{"compound": "CaLu₂Rh₂GeSi₂", "space_group": "Cmcm", "system": "(001) slab", "method": "DFT-r2SCAN", "surface energy [J/m²]": 1.17}